O-vacancy defect in an a-In-Ga-O film composition of In:Ga = 1:2 (atomic) (simulation cell of 180 atoms, sample ID 5) was studied in HISS + transition-state theory with r²SCAN prefactors (remark: a learned potential made the glass; not checked against measurements; the highest saddle's energy is only estimated), where its log₁₀ D_q (cm² s⁻¹), q = +2, at 100 °C equals -21.6, its log₁₀ D_q (cm² s⁻¹), q = +2, at 200 °C equals -17.4, its log₁₀ D_q (cm² s⁻¹), q = +2, at 300 °C equals -14.6 and its log₁₀ D_q (cm² s⁻¹), q = +2, at 400 °C equals -12.7.
O-vacancy defect in an a-Ga-Zn-O film composition of Ga:Zn = 5:1 (atomic) (simulation cell of 174 atoms, sample ID 7) was studied in HISS + transition-state theory with r²SCAN prefactors (remark: a learned potential made the glass; not checked against measurements; the highest saddle's energy is only estimated), where its trap-limited defect diffusivity at 100 °C as log10(D in cm²/s), E_F at the CBM, trapping in charge state 0 equals -38.7, its trap-limited defect diffusivity at 200 °C as log10(D in cm²/s), E_F at the CBM, trapping in charge state 0 equals -31.0, its trap-limited defect diffusivity at 300 °C as log10(D in cm²/s), E_F at the CBM, trapping in charge state 0 equals -25.9 and its trap-limited defect diffusivity at 400 °C as log10(D in cm²/s), E_F at the CBM, trapping in charge state 0 equals -22.4.
O-site vacancy in amorphous quaternary In–Ga–Zn–O, In:Ga:Zn = 1:1:2 (simulation cell of 162 atoms, sample ID 7) was studied in HSE06 + transition-state theory with r²SCAN prefactors (remark: a learned potential made the glass; not checked against measurements; corrected for the glass's own relaxation), where its log₁₀ D_q (cm² s⁻¹), q = +2, at 100 °C equals -21.2, its log₁₀ D_q (cm² s⁻¹), q = +2, at 200 °C equals -16.9, its log₁₀ D_q (cm² s⁻¹), q = +2, at 300 °C equals -14.2 and its log₁₀ D_q (cm² s⁻¹), q = +2, at 400 °C equals -12.4.
Within HSE06 (relaxed in HSE06) + transition-state theory with r²SCAN prefactors, an O vacancy in amorphous In-Ga-Zn oxide (In:Ga:Zn = 1:4:1) (174-atom sample no. 3) (remark: a learned potential made the glass; not checked against measurements) is found to have a log₁₀ D_q (cm² s⁻¹), q = +2, at 100 °C of -21.4, a log₁₀ D_q (cm² s⁻¹), q = +2, at 200 °C of -17.0, a log₁₀ D_q (cm² s⁻¹), q = +2, at 300 °C of -14.1 and a log₁₀ D_q (cm² s⁻¹), q = +2, at 400 °C of -12.1.